DFT results

Calculations on K$_{2}$LaPrS$_{4}$ (P2/m, No. 10) with r2SCAN+rVV10 shifted to the HSE06 gap (remark: 4f levels left out) yield an onset of direct absorption at 1 per μm of 3.59 eV, a computed onset above band gap of 0.31 eV, an onset of direct absorption at 10 per μm of 3.74 eV, a direct absorption at 589 nm of 0.00 per μm and an efficiency of an ideal solar cell 0.5 μm thick by direct absorption of 1.0 %.
With r2SCAN, we obtain for Ni2CuGa2 (P4/mbm) a mean interband ε2 from 800 to 2500 nm of 21.
Calculations on Ba$_{2}$NiPo$_{3}$O$_{12}$ (R$\bar{3}$m, No. 166) with r2SCAN yield a sizes of spin moments (with spin-orbit coupling, Ni) of 1.01 μB.
Calculations on Pb$_{2}$CdI$_{6}$ (P$\bar{3}$1m, No. 162) with r2SCAN shifted to the HSE06 gap+SOC yield a refractive index at 589 nm (across c) of 2.78 and a refractive index at 589 nm (along c) of 2.62.
Calculations on Ba2Cu2Te2S (C2/m) with r2SCAN+rVV10 yield a mean electron mass of 0.53 electron masses.
Calculations on CaLa5Se8 (I-4) with r2SCAN+rVV10 yield a bulk modulus of 66 GPa.
Calculations on La$_{2}$GeB$_{2}$O$_{8}$ (Pbcn, No. 60) with r2SCAN shifted to the HSE06 gap yield a refractive index at 589 nm (along a) of 1.89, a refractive index at 589 nm (along b) of 1.85 and a refractive index at 589 nm (along c) of 1.85.
With r2SCAN+U, we obtain for CaPuO$_{2}$(SeO$_{3}$)$_{2}$ (P$\bar{1}$, No. 2) a volume of 15.4 Å³ per atom.
With r2SCAN, we obtain for Cu$_{3}$RhO$_{6}$ (R3, No. 146) a gap slope with pressure of 4.4 meV/GPa, a computed gap slope with log volume of -0.92 eV, a computed least direct gap slope with log volume of -0.59 eV, a log moment slope with log volume of 0.07 and a hydrostatic bulk modulus of 209 GPa.
Calculations on TaVRh (Amm2) with r2SCAN yield a states at the Fermi level per eV per atom of its element (Ta 5d) of 0.98, a states at the Fermi level per eV per atom of its element (V 3d) of 1.10 and a states at the Fermi level per eV per atom of its element (Rh 4d) of 0.59.
With r2SCAN+rVV10, we obtain for Ag$_{2}$PbAuCl$_{6}$ (P$\bar{1}$, No. 2) an electron density of states mass of 9.1 m_e, an effective density of conduction states at 300 K of 6.9e+20 per cm³, a distance to the next conduction band of its spin of 2.22 eV, a hole mass of 6.1 m_e, a hole density of states mass of 9.9 m_e and an effective density of valence states at 300 K of 7.8e+20 per cm³.
Calculations on orthorhombic copper zinc silicon selenide with r2SCAN shifted to the HSE06 gap yield a refractive index at 589 nm (along a) of 2.84, a refractive index at 589 nm (along b) of 3.03 and a refractive index at 589 nm (along c) of 3.04.
Calculations on (NH$_{4}$)$_{2}$V(NH$_{3}$)Cl$_{5}$ (Pnma, No. 62) with r2SCAN+U+rVV10 shifted to the HSE06 gap yield a refractive index at 589 nm (along a) of 1.76, a refractive index at 589 nm (along b) of 1.72 and a refractive index at 589 nm (along c) of 1.78.
Calculations on C$_{14}$H$_{15}$NO$_{2}$S (P$\bar{1}$, No. 2) with HSE06 yield a computed band gap of 5.09 eV.
With r2SCAN+rVV10, we obtain for Ru(HF$_{2}$)F$_{3}$ (C2/c, No. 15) a quadrupole coupling size (H) of 0.060 MHz and a highest NQR line (H) of 0.050 MHz.
With r2SCAN+rVV10, we obtain for La$_{8}$Sb$_{3}$Te$_{4}$Se (R$\bar{3}$m, No. 166) a colour CIELAB (L*) of 58, a colour CIELAB (a*) of 0.00, a colour CIELAB (b*) of -5 and a colour CIELAB (C*) of 5.
With r2SCAN, we obtain for Mg$_{2}$Ag$_{5}$Au$_{5}$ (C2/m, No. 12) a reflectance (450 nm) of 59 %, a reflectance (550 nm) of 79 %, a reflectance (633 nm) of 88 % and a reflectance (650 nm) of 88 %.
Calculations on Mg$_{2}$SbO$_{2}$(AsO$_{4}$) (Cmcm, No. 63) with r2SCAN yield an electron mass (along c) of 0.45 m_e, an electron mass (along a) of 1.1 m_e and an electron mass (along b) of 19 m_e.
With r2SCAN+U, we obtain for ZnTiSn(PO4)3 (R3c) a mean Bader charge (Zn) of 1.48 e, a mean Bader charge (Ti) of 2.16 e, a mean Bader charge (Sn) of 2.76 e, a mean Bader charge (P) of 3.91 e and a mean Bader charge (O) of -1.51 e.
Calculations on NaYNiH6 (F-43m) with r2SCAN yield an interband ε2 (0.5 eV) of 3.2, an interband ε2 (0.75 eV) of 5.1, an interband ε2 (1 eV) of 4.8, an interband ε2 (1.25 eV) of 8.3, an interband ε2 (1.5 eV) of 17 and an interband ε2 (2 eV) of 3.8.
With r2SCAN, we obtain for Ba3Sr (P4/mmm) a resistivity times mean free path along worst axis of 62.5 ×10⁻¹⁶ Ω m² and a spin polarisation of current of 24 %.
With r2SCAN+rVV10, we obtain for Ag$_{2}$PtBr$_{8}$ (C2/m, No. 12) a hole density of states mass of 4.4 m_e, an effective density of valence states at 300 K of 2.3e+20 per cm³ and a distance to the next valence band of 0.00 eV.
Calculations on Mg$_{2}$AgAu (P4/mmm, No. 123) with r2SCAN yield a wavelength (dip in reflectance) of 660 nm and a reflectance (dip in reflectance) of 76 %.
Calculations on aluminium metaphosphate (P$\bar{3}$c1, No. 165) with HSE06 yield a computed band gap of 7.76 eV.